Calculated properties

(11-20)-oriented Ti4NiGaN2 surface (space group P-6m2), 7.4 Å film by HSE06 hybrid DFT => vacuum work function 3.15 eV
(10-10)-oriented TiPdSi surface (space group P-62m), 3.7 Å film by DFT (PBEsol) => vacuum work function 4.62 eV